vapor-phase conversion of WCl₅ to W(N(CH₃)₂)Cl₄ by ligand exchange with SiH₃N(CH₃)₂ (byproduct SiH₃Cl)
functional: PW6B95-D3(BJ)//ωB97X-D3(BJ)
remark: not checked against measurements; strong spin-orbit coupling is left out
activation enthalpy at 298 K relative to the separated reactants on the doublet surface: -10.3 kJ/mol

gas-phase reaction Hf(CH3)2Cp2 + Si(OH)(OSiH3)3 → Hf(OSi(OSiH3)3)(CH3)2Cp + CpH, second reactant: a molecular model of a lone silanol; surface modeled: silica
functional: r2SCAN-D4//ωB97X-D3(BJ)
remark: not checked against measurements; part of the path wasn't followed, so the barrier may be higher
enthalpy of the singlet transition state relative to the separated reactants at 298 K: 38.8 kJ/mol

the gas-phase reaction Sb(NMe2)3 + NH3 → Sb(NH2)(NMe2)2 + HNMe2
functional: PBE0-D3(BJ)
remark: not checked against measurements; the barrier from the reactants' complex may be much higher
one-step activation enthalpy at 298 K relative to the separated reactants: 62.8 kJ/mol
S(TS) − ΣS(separated reactants) at 298 K and 1 bar, one step: -159 J/(mol K)

the gas-phase ligand exchange WCl6 + SiH2I2 → WCl5I + SiH2ClI
functional: PBE0-D3(BJ)//ωB97X-D3(BJ)
remark: not checked against measurements
enthalpy of the singlet transition state relative to the separated reactants at 298 K: 132.0 kJ/mol